Computed values

Formula, Symmetry, Case, Method, Remark, Result
ordered Mg0.25Zn0.75Se, "P-43m, No. 215", "K dopant on a Zn site, ordered alloy", HSE06, this charge state isn't settled, "shortest K–Se bond length, q = -1 2.92 angstrom; off-center distance of the K dopant, charge state -1 0.33 angstrom"
cristobalite-like GeSe2, I-42d, K_Ge, HSE06, this charge state isn't settled, "shortest K–Se bond length, q = +3 3.14 angstrom; off-center distance of the K dopant, charge state +3 2.29 angstrom; shortest K–Se bond length, q = +2 3.09 angstrom; off-center distance of the K dopant, charge state +2 2.29 angstrom; shortest K–Se bond length, q = +1 3.09 angstrom; off-center distance of the K dopant, charge state +1 2.57 angstrom"
MgZnSe2, P-4m2, "interstitial K, an ordered alloy", HSE06, the guest may have taken a host atom's site; this charge state isn't settled, "shortest K–Se bond length, q = -1 2.89 angstrom"